Computed values

P5 Rh6 Sr2 in I4/mmm, No. 139 | r2SCAN meta-GGA | zz component of the Sr electric-field-gradient tensor in its principal axis system: -2.86 ×10²¹ V/m² | EFG asymmetry parameter η at the Sr site: 0.00 | modulus of the strontium nuclear quadrupole coupling e²Qq/h: 21.1 MHz | Sr NQR frequency ν$_{NQR}$ (highest line): 3.51 MHz
C$_{13}$H$_9$N$_3$O in Cc, No. 9 | r2SCAN+rVV10 | zz component of the O electric-field-gradient tensor in its principal axis system: 14.2 ×10²¹ V/m² | EFG asymmetry parameter η at the O site: 0.47 | modulus of the oxygen nuclear quadrupole coupling e²Qq/h: 8.77 MHz | O NQR frequency ν$_{NQR}$ (highest line): 2.53 MHz
C$_{23}$H$_{15}$BrO in P2$_1$, No. 4 | r2SCAN+rVV10 | zz component of the O electric-field-gradient tensor in its principal axis system: 17.4 ×10²¹ V/m² | EFG asymmetry parameter η at the O site: 0.66 | modulus of the oxygen nuclear quadrupole coupling e²Qq/h: 10.8 MHz | O NQR frequency ν$_{NQR}$ (highest line): 3.02 MHz | zz component of the Br electric-field-gradient tensor in its principal axis system: 72.9 ×10²¹ V/m² | EFG asymmetry parameter η at the Br site: 0.12
Cs1 Ge1 I4 Rb1 in I4mm, No. 107 | r2SCAN+rVV10 | zz component of the Cs electric-field-gradient tensor in its principal axis system: -0.82 ×10²¹ V/m² | EFG asymmetry parameter η at the Cs site: 0.00 | modulus of the cesium nuclear quadrupole coupling e²Qq/h: 0.068 MHz | Cs NQR frequency ν$_{NQR}$ (highest line): 0.015 MHz | zz component of the Rb electric-field-gradient tensor in its principal axis system: -1.05 ×10²¹ V/m² | EFG asymmetry parameter η at the Rb site: 0.00
CaLa2Ru in C2/m | r2SCAN meta-GGA | zz component of the Ca electric-field-gradient tensor in its principal axis system: 1.58 ×10²¹ V/m² | EFG asymmetry parameter η at the Ca site: 0.32 | modulus of the calcium nuclear quadrupole coupling e²Qq/h: 1.56 MHz | Ca NQR frequency ν$_{NQR}$ (highest line): 0.330 MHz | zz component of the Ru electric-field-gradient tensor in its principal axis system: -14.6 ×10²¹ V/m² | EFG asymmetry parameter η at the Ru site: 0.24
SrGa3Al in I4mm | r2SCAN meta-GGA | zz component of the Sr electric-field-gradient tensor in its principal axis system: 1.59 ×10²¹ V/m² | EFG asymmetry parameter η at the Sr site: 0.00 | modulus of the strontium nuclear quadrupole coupling e²Qq/h: 11.8 MHz | Sr NQR frequency ν$_{NQR}$ (highest line): 1.96 MHz | zz component of the Al electric-field-gradient tensor in its principal axis system: -0.83 ×10²¹ V/m² | EFG asymmetry parameter η at the Al site: 0.00
Cu2 Ge1 Mn1 S2 Te2 in C2, No. 5 | r2SCAN meta-GGA | zz component of the Te electric-field-gradient tensor in its principal axis system: 49.2 ×10²¹ V/m² | EFG asymmetry parameter η at the Te site: 0.04 | zz component of the S electric-field-gradient tensor in its principal axis system: 12.0 ×10²¹ V/m² | EFG asymmetry parameter η at the S site: 0.08 | modulus of the sulfur nuclear quadrupole coupling e²Qq/h: 20.1 MHz | S NQR frequency ν$_{NQR}$ (highest line): 10.0 MHz
S1 Sc2 Se1 in R-3m, No. 166 | r2SCAN meta-GGA | zz component of the Sc electric-field-gradient tensor in its principal axis system: 0.15 ×10²¹ V/m² | EFG asymmetry parameter η at the Sc site: 0.00 | modulus of the scandium nuclear quadrupole coupling e²Qq/h: 0.774 MHz | Sc NQR frequency ν$_{NQR}$ (highest line): 0.166 MHz | zz component of the Se electric-field-gradient tensor in its principal axis system: 2.61 ×10²¹ V/m² | EFG asymmetry parameter η at the Se site: 0.00
Cu1 H2 Ti2 in I4/mmm, No. 139 | r2SCAN meta-GGA | zz component of the Ti electric-field-gradient tensor in its principal axis system: 0.30 ×10²¹ V/m² | EFG asymmetry parameter η at the Ti site: 0.00 | modulus of the titanium nuclear quadrupole coupling e²Qq/h: 1.77 MHz | Ti NQR frequency ν$_{NQR}$ (highest line): 0.379 MHz | zz component of the Cu electric-field-gradient tensor in its principal axis system: 3.99 ×10²¹ V/m² | EFG asymmetry parameter η at the Cu site: 0.00
Mg1 Pt1 Si1 in Pnma, No. 62 | r2SCAN meta-GGA | zz component of the Mg electric-field-gradient tensor in its principal axis system: 0.96 ×10²¹ V/m² | EFG asymmetry parameter η at the Mg site: 0.41 | modulus of the magnesium nuclear quadrupole coupling e²Qq/h: 4.62 MHz | Mg NQR frequency ν$_{NQR}$ (highest line): 1.34 MHz | zz component of the Si electric-field-gradient tensor in its principal axis system: -1.83 ×10²¹ V/m² | EFG asymmetry parameter η at the Si site: 0.71
Ca2NiRuSi2 in P-4m2 | r2SCAN meta-GGA | zz component of the Ca electric-field-gradient tensor in its principal axis system: 0.42 ×10²¹ V/m² | EFG asymmetry parameter η at the Ca site: 0.54 | modulus of the calcium nuclear quadrupole coupling e²Qq/h: 0.418 MHz | Ca NQR frequency ν$_{NQR}$ (highest line): 0.087 MHz | zz component of the Ni electric-field-gradient tensor in its principal axis system: -1.41 ×10²¹ V/m² | EFG asymmetry parameter η at the Ni site: 0.00
Eu2 In1 Pt2 in C2/c, No. 15 | r2SCAN meta-GGA | zz component of the Eu electric-field-gradient tensor in its principal axis system: 9.97 ×10²¹ V/m² | EFG asymmetry parameter η at the Eu site: 0.99 | modulus of the europium nuclear quadrupole coupling e²Qq/h: 218 MHz | Eu NQR frequency ν$_{NQR}$ (highest line): 57.7 MHz | zz component of the In electric-field-gradient tensor in its principal axis system: -6.19 ×10²¹ V/m² | EFG asymmetry parameter η at the In site: 0.15